Computed values

compound & space group & case & theory & ⁶⁹Ga quadrupolar coupling constant C$_{Q}$ [MHz] & electric field gradient asymmetry parameter & Voronoi spin population of the atom [electrons] & s contribution to the site's PAW-sphere spin magnetisation [electrons] & spin-up minus spin-down p occupation in the atom's PAW sphere [electrons] & d-projected spin magnetization within the atom's PAW sphere [electrons] \\
\hline
beta-Ga$_{2}$O$_{3}$ & C2/m, No. 12 & Mo atom occupying a Ga lattice site ($\mathrm{Mo_{Ga}}$), charge +2, spin 1/2, on the Ga site with 6 O at a mean 2.00 Å, about Cs symmetry, nucleus: Ga with 6 O at 1.91 to 2.11 Å, 3.14 Å from the atom with the most spin, mean of 2 alike & HSE06 & 15.9 & 0.47 & 0.011 & 0.007 & 0.005 & 0.001 \\